Computed values

With HSE06 on r²SCAN geometries, we obtain for an In atom (bonded to 4 O and 1 H; to 5 O without the defect; 2.15 Å from the defect) at an O vacancy holding one H (charge +1; as H on metal; the missing O was bonded to 2 In and 1 Ga; nearest metals Ga at 1.8 Å, In at 2.3 Å, In at 2.7 Å, Zn at 3.2 Å and In at 3.5 Å) in amorphous InGaZnO4 of low density (4.75 g/cm³) (remark: such values missed their lab check, which had only other elements; a learned potential made the glass) a quadrupole coupling constant C_Q of ¹¹⁵In of 525 MHz.